Simulation summary

| Formula | Space group | Method | Result |
|---|---|---|---|
| tetragonal K<sub>2</sub>RaSnTe<sub>4</sub> | I-42m, #121 | r²SCAN+rVV10 | hole mass (in the ab plane) 0.69 m_e; hole mass (along c) 3.6 m_e |
| orthorhombic KBiCd<sub>2</sub>F<sub>8</sub> | Pmmm, #47 | r2SCAN | hole mass (along b) 1.3 m_e; hole mass (along a) 7.5 m_e |